Simulation summary

Compound  Symmetry  Functional  Bulk elastic modulus [GPa]  observed
wolframite indium orthotantalate  P2/c  PBEsol  181  bulk modulus 179 GPa (wolframite)
titanite-type CaSi2O5  C2/c  LDA, Reuss's bound, as under hydrostatic pressure  174  bulk modulus 178.2 GPa (titanite A2/a, isothermal, A2/a phase stable above about 0.2 GPa, K' fixed at 4, high-pressure X-ray diffraction)
chalcopyrite zinc tin diarsenide  -  r2SCAN  62  -
AlB2-type ZrB2  P6/mmm  r2SCAN+D3  249  bulk modulus 218 GPa